K2HgSe2 [C2/m]
functional: r2SCAN+rVV10
distance to the next valence band: 0.02 eV

Na2CdGeSe4 [C2]
functional: r2SCAN+rVV10
distance to the next valence band: 0.14 eV

Cs3TmY2Te6 [C2/m]
functional: r2SCAN+rVV10
distance to the next valence band: 0.00 eV

BaBiSbO6 [P-31c]
functional: r2SCAN
distance to the next valence band: 0.00 eV